Calculated properties

According to DFT-HSE06, the (Te_Si + Bi_Si) complex in Si-I has a net spin moment (charge +3) of 0 μB, a net spin moment (charge +1) of 0 μB and a net spin moment (charge 0) of 1 μB. At the DFT-HSE06 level, a defect pair of an interstitial fluorine atom and vanadium incorporated on the silicon sublattice in 4H-SiC shows a net spin moment (charge +2) of 0 μB, a net spin moment (charge +1) of 1 μB, a net spin moment (charge 0) of 0 μB, a net spin moment (charge -1) of 1 μB and a net spin moment (charge -2) of 2 μB. According to DFT-HSE06, the (Be_Ga + Be_Ga) complex in monoclinic Ga2O3 (remark: the host may rearrange around Be_Ga–Be_Ga(+1)) has a net spin moment (charge +1) of 1 μB. According to DFT-HSE06, the (Hf_Zr + F_O) complex in baddeleyite (ZrO2) has a net spin moment (charge +1) of 0 μB and a net spin moment (charge 0) of 1 μB. At the DFT-HSE06 level, the (Li_i + N_O) complex in monoclinic HfO2 (P21/c, monoclinic) (remark: N_O–Li_i(+6) may not be converged) shows a net spin moment (charge +6) of 0 μB. At the DFT-HSE06 level, Al on Zn's site next to Hf on In's site in InGaZnO4 (P2/m) (an ordered alloy) shows a net spin moment (charge +2) of 0 μB. According to DFT-HSE06, the (V_Al + Zr_Al) complex in 2H-AlN has a net spin moment (charge 0) of 2 μB, a net spin moment (charge -1) of 1 μB and a net spin moment (charge -2) of 0 μB. At the DFT-HSE06 level, an O_S center in 2H-WS2 (P63/mmc, hexagonal) shows a net spin moment (charge 0) of 0 μB. According to DFT-HSE06, the (N_O + Al_Ti) complex in anatase TiO2 (remark: Al_Ti–N_O(+6) may not be converged) has a net spin moment (charge +6) of 0 μB. At the DFT-HSE06 level, the (S_N + In_Ga) complex in α-GaN shows a net spin moment (charge +1) of 0 μB. According to DFT-HSE06, the (V_O + C_O) complex in α-quartz SiO2 (P3221, trigonal) (remark: C_O–v_O(-2) has rearranged away from the named sites) has a net spin moment (charge -2) of 0 μB. At the DFT-HSE06 level, the (V_Si + V_Ge) complex in zinc-blende Si0.5Ge0.5 (F-43m, cubic) (an ordered alloy) (remark: v_Ge–v_Si can rearrange into a lower defect; another spin is within 0.1 eV) shows a net spin moment (charge -1) of 1 μB and a net spin moment (charge -2) of 2 μB. According to DFT-HSE06, the (V_P + Sn_In) complex in zinc-blende InP (F-43m, cubic) has a net spin moment (charge +2) of 0 μB and a net spin moment (charge 0) of 0 μB. At the DFT-HSE06 level, Hf on Al's site next to Hf on Al's site in alpha-Al2O3 (R-3c) (remark: another spin is within 0.1 eV) shows a net spin moment (charge 0) of 2 μB. According to DFT-HSE06, the (Si_Hf + Si_Hf) complex in zircon-type HfSiO4 (remark: Si_Hf–Si_Hf(+4) may not be converged) has a net spin moment (charge +4) of 4 μB. At the DFT-HSE06 level, Cl on Te's site next to a vacancy of Te in zinc-blende CdTe (F-43m) (remark: the host may rearrange around Cl_Te–v_Te(+1)) shows a net spin moment (charge +1) of 0 μB. According to DFT-HSE06, a N_O center in hexagonal La2O3 has a net spin moment (charge 0) of 1 μB and a net spin moment (charge -1) of 0 μB. According to DFT-HSE06, the (Ti_Hf + Sr_Hf) complex in ordered Hf0.5Zr0.5O2 (Pc, monoclinic) (an ordered alloy) (remark: the host may rearrange around Sr_Hf–Ti_Hf(0)) has a net spin moment (charge 0) of 0 μB. According to DFT-HSE06, Si on As's site next to interstitial Li in zinc-blende GaAs (F-43m) has a net spin moment (charge 0) of 0 μB. At the DFT-HSE06 level, Si vacancy in Si2N2O (Cmc21) (remark: v_Si can rearrange into a lower defect) shows a net spin moment (charge 0) of 0 μB.